DFT results

formula	space group	system	method	remark	result
clean W(110) surface	-	C atom (bonded to 3 H and N; one of 9 alike) of intact adsorbed Ta(NMe2)5, coverage 0.88 per nm²	r²SCAN on r²SCAN+rVV10 geometries	partly dissociated, with a bond stretched by over 18%; at best metastable, as a reacted form is lower	net Bader charge of the carbon atom in the ground state 0.25 e; C Bader charge (core-hole state, incl. hole charge) -0.82 e; screening electrons gained by the adsorbate with the core hole (Bader count, which overstates charge transfer) 0.63; spread of the C 1s initial-state shifts across like atoms (highest minus lowest) 0.58 eV
monoclinic ZrO2	P21/c	As on O's site, on the O site with 3 Zr neighbours at a mean 2.09 Å, net spin 1 μB at charge 0 and 0 μB at charge -1	DD-r²SCAN	it has rearranged away from the named sites; one charge is never the lowest (negative U); the host also self-traps holes; such values missed their lab check	free-to-bound emission linewidth at 0 K (hole capture in charge state -1) 0.49 eV
clean Co(0001) surface	-	band of the symmetric Co-O stretch of O bonded to two Co and Mo (one mode per cell) at the reacting site after the step MoO2Cl2 → MoO2Cl* + Cl*, 0.8 nm² cell	DFT (PBEsol)	not checked against measurements; the product may have lower forms	infrared intensity I_⊥ (per cell, field perpendicular to the surface plane) 0.4 km/mol
zincblende GaP	F4̄3m, #216	N_P–V_P, charge +3, Cs symmetry, local vibrational mode: the highest of 3, mainly a stretch of Ga-N	r2SCAN meta-GGA	-	fractional contribution of the defect's nitrogen atom to the kinetic energy of the mode 0.91; fraction of the mode's kinetic energy on a Ga atom 1.95 Å from the defect's N atom 0.07; angle of the mode eigenvector to a ⟨111⟩ axis at the defect's nitrogen atom 21 degrees
amorphous In-Ga-Zn oxide (In:Ga:Zn = 4:1:1)	-	In atom (with a share of the trapped electrons; neighbours O at 2.15, 2.20, 2.26, 2.37 and 2.51 Å; nearest metal Ga at 2.81 Å; 1.71 Å from the defect) at an O vacancy with one H 2.6 Å away (charge -1; as H on metal; the missing O was bonded to 3 In and 1 Zn; the metals nearest to the vacant site are Ga at 1.7 Å, In at 1.7 Å, In at 2.5 Å, In at 2.9 Å and Zn at 3.2 Å)	LAK ΔSCF on r²SCAN geometries	not checked against measurements; a learned potential made the glass; metals trap two of the electrons, and in HSE06 such forms are almost never as stable as charge +1; without the cell's charged background, about 0.2 eV higher per unit of positive charge	indium 3d core-level binding energy minus its mean value in the film without defects -0.31 eV
amorphous SiO2 with 4.1 F per nm²	-	etch step (*O)SiF3 + CF2(g) → SiF3-CF2-*O (CF2 inserting into the Si-O back bond; once the site has reacted with 2 HF), at a site with one Si that starts bonded to F at 1.56, F at 1.57, F at 1.57 and O at 1.60 Å, whose 1.60 Å bond breaks, 1.45 nm² cell	transition-state theory on HSE06-D3(BJ)//r²SCAN+rVV10 with a ωB97M-V cluster correction	r2SCAN+rVV10 missed its lab check on barriers; one patch of a glass that a learned potential made; one site of one small amorphous model; the surface is metastable, as it has a lower form	log10 reaction rate (s⁻¹ per free site, from gas, 1 Torr, 25 °C) -17.0; log10 reaction rate (s⁻¹ per free site, from gas, 1 Torr, 250 °C) -9.8; log10 reaction rate (s⁻¹ per free site, from gas, 1 Torr, 600 °C) -5.9; log10 of the forward rate constant (s⁻¹) at 25 °C, starting from the adsorbed reactant -10.3; log10 of the forward rate constant (s⁻¹) at 250 °C, starting from the adsorbed reactant -2.0
abstraction MoO₂F₂(g) + SiCl₃(g) → MoO₂F(g) + SiCl₃F(g)	-	-	ωB97X-D3(BJ)	-	entropy change from separated reactants to the transition state on the doublet potential energy surface at 298 K and 1 bar -175.0 J/(mol K); ZPE(TS) − ΣZPE(isolated reactants) for the doublet path 1.9 kJ mol⁻¹
Me-amd adsorbed on Ru(10-15) precovered with 13.3 O per nm²	-	1.35 nm² cell, Me-amd: N,N'-dimethylacetamidinate	RPBE//rev-vdW-DF2	the same calculation in rev-vdW-DF2 missed its lab check on clean surfaces; the layer rearranges into a higher form than its reference, and a lower one may exist; the search may have missed a lower arrangement of the layer	formation energy relative to CH₄(g), NH₃(g) and H₂(g) 5.75 eV; shift in adsorption energy vs. the clean surface (positive if weaker) 1.72 eV